First-principles data

At the DFT (r2SCAN) level, RbAu2PSe4 (space group I222) shows a lowest optical phonon at the zone centre (negative if imaginary) of 14.75 cm⁻¹.
At the hybrid DFT (HSE06) level, HfTiMoCu (space group P4mm) (lattice parameters set to HfTiMoPd values) shows a lowest optical phonon at the zone centre (negative if imaginary) of 81.70 cm⁻¹.